Calculated properties

According to r²SCAN on r²SCAN+rVV10 geometries, a free-standing (001) film of 6 cation layers cut from brookite (Pbca) TiO2 (indexed on a 9.2 × 5.4 × 5.1 Å cell, with 3 H2O taken up on each face per 50 Å² cell) (remark: not checked against measurements; these methods wrongly put other TiO2 phases below rutile) has an energy relative to bulk rutile (P42/mnm) and isolated H2O at 0 K of -23.3 meV per cation and a bulk transformation energy from rutile (P42/mnm) to the polymorph from which the slab was cut of -28.7 meV per cation.
At the r²SCAN+rVV10 level, a substrate-free GeO2 film (tetragonal rutile, P42/mnm) with (110) orientation and 4 layers of cations ((2×1) surface cell of 36 Å², 1 H2O adsorbed per side) (remark: not checked against measurements) shows an energy relative to bulk rutile (P42/mnm) and isolated H2O at 0 K of 199.4 meV per cation.